Simulation summary

When Ca$_3$Cu$_8$ in Im-3m is calculated with r2SCAN meta-GGA, the atomic volume is 17 Å³ per atom.

We ran r2SCAN meta-GGA on ScTiCo$_2$ in P4/mmm and found that its spectral reflectance R(λ) at 450 nm is 56 %, its spectral reflectance R(λ) at 550 nm is 51 %, its spectral reflectance R(λ) at 633 nm is 48 % and its spectral reflectance R(λ) at 650 nm is 47 %.

We ran r2SCAN+SOC on TeSe2 in R-3m and found that its spin splitting of the valence band is 0.00 meV, its k-linear spin-splitting coefficient of the valence band is 0.00 eV Å, its spin splitting Δ$_{CB}$ is 0.00 meV and its conduction-band spin-splitting constant α is 0.00 eV Å.

We ran HSE06 hybrid DFT on CaMg$_4$S$_5$ in C2/m and found that its calculated minimum direct energy gap is 4.50 eV and its calculated E$_g$ (with SOC) is 4.15 eV.

When Ba3WN3 in P63/m is calculated with r2SCAN+rVV10, the interband imaginary permittivity ε″ at 3 eV is 4.5 and the interband imaginary permittivity ε″ at 5 eV is 5.7.

When Cu$_2$CoSe$_4$ in C2/m is calculated with r2SCAN meta-GGA, the volume-normalised absorption cross-section of a small spherical particle in water over 400–700 nm is 23 μm²/μm³ and the volume-normalised absorption cross-section of a small spherical particle in water over 700–1350 nm is 4.4 μm²/μm³.

We ran r2SCAN+rVV10 on C$_{10}$H$_{12}$N$_8$S$_2$Zn in C2/c and found that its mean Bader effective charge Q$_B$ of Zn is 1.33 e, its mean Bader effective charge Q$_B$ of C is 0.60 e, its mean Bader effective charge Q$_B$ of N is -1.11 e, its mean Bader effective charge Q$_B$ of H is 0.09 e and its mean Bader effective charge Q$_B$ of S is 0.22 e.

We ran r2SCAN+rVV10 on Sr$_4$As$_2$Se in Fd-3m and found that its E$_{form}$ is -1.5 eV/atom.

We ran r2SCAN meta-GGA on BaAg$_3$In$_2$ in Cmcm and found that its spectral reflectance R(λ) at 450 nm is 57 %, its spectral reflectance R(λ) at 550 nm is 56 %, its spectral reflectance R(λ) at 633 nm is 59 % and its spectral reflectance R(λ) at 650 nm is 61 %.

We ran r2SCAN meta-GGA on MgZrIn$_6$ in P4/mmm and found that its volume-normalised absorption cross-section of a small spherical particle in water over 400–700 nm is 9.8 μm²/μm³ and its volume-normalised absorption cross-section of a small spherical particle in water over 700–1350 nm is 2.7 μm²/μm³.

We ran r2SCAN+rVV10 on Eu$_2$NI in R-3m and found that its E$_{form}$ is -1.4 eV/atom.

When BaPdAg$_2$In in Imm2 is calculated with r2SCAN meta-GGA, the volume-normalised absorption cross-section of a small spherical particle in water over 400–700 nm is 29 μm²/μm³ and the volume-normalised absorption cross-section of a small spherical particle in water over 700–1350 nm is 5.3 μm²/μm³.

When CeMoN$_3$ in Pnma is calculated with r2SCAN meta-GGA, the closest Mo–N contact distance is 2.01 angstrom and the closest Ce–N contact distance is 2.37 angstrom.

We ran r2SCAN meta-GGA on LuAuIn in P-62m and found that its elastic tensor component C$_{11}$ is 169 GPa, its elastic tensor component C$_{12}$ is 63.7 GPa, its elastic tensor component C$_{13}$ is 85.1 GPa, its elastic tensor component C$_{33}$ is 105 GPa and its elastic tensor component C$_{44}$ is 69.0 GPa.

We ran r2SCAN meta-GGA on TiRu$_5$Si$_4$ in P4/mmm and found that its compression modulus is 269 GPa.

When Pt$_3$B in P6$_3$22 is calculated with r2SCAN meta-GGA, the atomic volume is 14 Å³ per atom.

When Sr2AuZn3Ge4 in P-4m2 is calculated with r2SCAN meta-GGA, the spectral reflectance R(λ) at 450 nm is 53 %, the spectral reflectance R(λ) at 550 nm is 48 %, the spectral reflectance R(λ) at 633 nm is 46 % and the spectral reflectance R(λ) at 650 nm is 47 %.

When BaCo$_2$GeP in I4mm is calculated with r2SCAN meta-GGA, the interband imaginary permittivity ε″ at 3 eV is 9.8 and the interband imaginary permittivity ε″ at 5 eV is 6.1.

We ran r2SCAN meta-GGA on Sc3MgO in Pmmm and found that its closest Sc–O contact distance is 2.17 angstrom and its closest Sc–Mg contact distance is 3.22 angstrom.

We ran r2SCAN meta-GGA on SrRh$_2$GeP in I4mm and found that its P 3p orbital occupancy per atom is 3.7 and its centroid of the occupied P 3p PDOS (E$_F$ = 0) is -4.68 eV.

When C$_{11}$H$_{10}$Cl$_2$N$_2$O$_4$ in P-1 is calculated with r2SCAN+rVV10, the closest H–O contact distance is 1.00 angstrom, the closest H–N contact distance is 1.02 angstrom, the closest C–H contact distance is 1.08 angstrom, the closest C–O contact distance is 1.23 angstrom, the closest C–N contact distance is 1.30 angstrom and the shortest C–C distance is 1.38 angstrom.

We ran r2SCAN meta-GGA on HfZr$_2$TaN$_4$ in P2/m and found that its abs(C$_Q$) for Ta is 172 MHz and its highest zero-field quadrupole resonance frequency of the Ta nuclei is 36.1 MHz.

When Sc(NH$_3$)$_2$Br$_3$ in P-1 is calculated with r2SCAN+rVV10, the effective mass of holes at an angle of 4° to [1−11] is 2.4 mₑ and the effective mass of holes at an angle of 18° to [1−1−1] is 7.4 mₑ.

When NaTl$_3$Cl$_6$ in P2$_1$/c is calculated with r2SCAN+rVV10, the closest Tl–Cl contact distance is 2.60 angstrom and the closest Na–Cl contact distance is 2.73 angstrom.

When Yb$_3$O$_4$Br in Cmcm is calculated with r2SCAN meta-GGA, the closest Yb–O contact distance is 2.15 angstrom and the closest Yb–Br contact distance is 3.13 angstrom.

When Au$_3$Zn$_2$In$_2$ in C2/m is calculated with r2SCAN meta-GGA, the closest Au–Zn contact distance is 2.71 angstrom and the closest Au–In contact distance is 2.80 angstrom.

When C$_{13}$H$_{17}$NO$_3$SSe$_2$ in P-1 is calculated with r2SCAN+SOC, the spin splitting of the valence band is 0.00 meV, the k-linear spin-splitting coefficient of the valence band is 0.00 eV Å, the spin splitting Δ$_{CB}$ is 0.00 meV and the conduction-band spin-splitting constant α is 0.00 eV Å.

When Ni$_7$Al in Fm-3m is calculated with r2SCAN meta-GGA, the average Bader volume per Ni atom is 11.6 Å³ and the average Bader volume per Al atom is 4.8 Å³.

When Au3Ge in I4/mmm is calculated with r2SCAN meta-GGA, the elastic tensor component C$_{11}$ is 137 GPa, the elastic tensor component C$_{12}$ is 117 GPa, the elastic tensor component C$_{13}$ is 123 GPa, the elastic tensor component C$_{33}$ is 147 GPa, the elastic tensor component C$_{44}$ is 21.8 GPa and the elastic tensor component C$_{66}$ is 2.4 GPa.

We ran r2SCAN shifted to the HSE06 gap on MgBe$_2$P$_2$ in P-3m1 and found that its RI (long-wavelength limit) is 2.93, its ε$_{inf}$ is 8.57, its n at 589 nm is 3.14, its double refraction at long wavelengths is 0.075, its optical anisotropy Δn (589 nm) is 0.096 and its direct absorption edge (α = 1 μm⁻¹) is 3.80 eV.

We ran r2SCAN meta-GGA on LiEuTiO$_4$ in Pbcm and found that its average Bader volume per Li atom is 3.1 Å³, its average Bader volume per Eu atom is 14.8 Å³, its average Bader volume per Ti atom is 7.0 Å³ and its average Bader volume per O atom is 14.2 Å³.

When olivine Er$_2$ZnS$_4$ is calculated with r2SCAN shifted to the HSE06 gap, the RI (long-wavelength limit) is 2.32, the ε$_{inf}$ is 5.39, the n at 589 nm is 2.43, the double refraction at long wavelengths is 0.012, the optical anisotropy Δn (589 nm) is 0.016 and the ν$_d$ is 16.